We ran r2SCAN+rVV10 and r2SCAN on Te3SeO8 in P-1 and found that its mean LO phonon frequency ω_LO is 57 meV.